Calculated properties

Within r2SCAN+SOC, Ba<sub>3</sub>Au<sub>2</sub>In<sub>7</sub> [No. 166] is found to have an average DOS within approximately ±0.4 eV of the Fermi level of 0.466 states/eV per atom.
CoNiPt<sub>2</sub>Se<sub>8</sub> [No. 1] was studied in r2SCAN+rVV10, where its ΔE<sub>f</sub> equals -0.39 eV atom⁻¹.